First-principles data

WNb3Ti2N6 [#156]; SevenNet-l3i5 (machine-learned potential); VRH shear modulus G 32.97 GPa; Hill-averaged Young's modulus 94.57 GPa; elastic stiffness coefficient c11 309.7 GPa; elastic stiffness coefficient c12 182.9 GPa; elastic stiffness coefficient c13 221.8 GPa; elastic stiffness coefficient c33 276.6 GPa
Ga6PAs5 [#156]; GFN1-xTB (tight binding); VRH shear modulus G 26.54 GPa; Hill-averaged Young's modulus 69.05 GPa; elastic stiffness coefficient c11 97.92 GPa; elastic stiffness coefficient c12 44.75 GPa; elastic stiffness coefficient c13 34.34 GPa; elastic stiffness coefficient c33 97.64 GPa
Al3In2NAs4 [#8]; MACE-MPA-0 (machine-learned potential); VRH shear modulus G 29.17 GPa; Hill-averaged Young's modulus 77.36 GPa; Poisson's ratio (Voigt–Reuss–Hill average) 0.326; H_V (empirical estimate) 4.404 GPa; longitudinal acoustic velocity (polycrystalline average) 4.963 km/s; transverse wave speed c_T in a polycrystalline solid 2.521 km/s
RhCuAl4 [P4/mmm]; MACE-MPA-0 (machine-learned potential); VRH shear modulus G 53.33 GPa; Hill-averaged Young's modulus 137.8 GPa; elastic stiffness coefficient c11 205.2 GPa; elastic stiffness coefficient c12 42.26 GPa; elastic stiffness coefficient c13 66.95 GPa; elastic stiffness coefficient c33 241.0 GPa
Heusler MnCo2Sb; MACE-MPA-0 (machine-learned potential); VRH shear modulus G 55.83 GPa; Hill-averaged Young's modulus 150.5 GPa; elastic stiffness coefficient c11 197.1 GPa; elastic stiffness coefficient c12 148.8 GPa; elastic stiffness coefficient c44 96.83 GPa; Poisson's ratio (Voigt–Reuss–Hill average) 0.348
Ni2NbZrSi4 [#47]; PET-OMat-S (machine-learned potential); VRH shear modulus G 29.66 GPa; Hill-averaged Young's modulus 83.26 GPa; Poisson's ratio (Voigt–Reuss–Hill average) 0.404; longitudinal acoustic velocity (polycrystalline average) 5.537 km/s; transverse wave speed c_T in a polycrystalline solid 2.227 km/s; θ_D^el 308.9 K
GeC3O8 [#5]; SevenNet-l3i5 (machine-learned potential); VRH shear modulus G 64.97 GPa; Hill-averaged Young's modulus 154.5 GPa; Poisson's ratio (Voigt–Reuss–Hill average) 0.189; longitudinal acoustic velocity (polycrystalline average) 6.966 km/s; transverse wave speed c_T in a polycrystalline solid 4.315 km/s; θ_D^el 671.6 K
Al2AsSb [#21]; PET-OMat-S (machine-learned potential); VRH shear modulus G 33.76 GPa; Hill-averaged Young's modulus 84.68 GPa; Poisson's ratio (Voigt–Reuss–Hill average) 0.254; H_V (empirical estimate) 5.098 GPa; longitudinal acoustic velocity (polycrystalline average) 5.125 km/s; transverse wave speed c_T in a polycrystalline solid 2.942 km/s
NbTiN2 [#227]; MACE-MPA-0 (machine-learned potential); VRH shear modulus G 128.3 GPa; Hill-averaged Young's modulus 335.1 GPa; highest phonon frequency at q = 0 for the cell used in the calculation 550.0 cm⁻¹; ΔE relative to the P4/mmm configuration -32.18 meV per atom; Poisson's ratio (Voigt–Reuss–Hill average) 0.306; longitudinal acoustic velocity (polycrystalline average) 8.174 km/s
half-Heusler NiScSb [#216]; WC; VRH shear modulus G 72.72 GPa; Hill-averaged Young's modulus 180.2 GPa; elastic stiffness coefficient c11 217.2 GPa; elastic stiffness coefficient c12 64.13 GPa; elastic stiffness coefficient c44 70.28 GPa
SnHfMg4O8 [#10]; SevenNet-l3i5 (machine-learned potential); VRH shear modulus G 70.37 GPa; Hill-averaged Young's modulus 179.0 GPa; Poisson's ratio (Voigt–Reuss–Hill average) 0.272; longitudinal acoustic velocity (polycrystalline average) 6.472 km/s; transverse wave speed c_T in a polycrystalline solid 3.623 km/s; θ_D^el 531.0 K
B4 magnesium sulfide; DFT (PBEsol); VRH shear modulus G 17.77 GPa; Hill-averaged Young's modulus 48.33 GPa; Poisson's ratio (Voigt–Reuss–Hill average) 0.360; longitudinal acoustic velocity (polycrystalline average) 6.257 km/s; transverse wave speed c_T in a polycrystalline solid 2.926 km/s; θ_D^el 347.1 K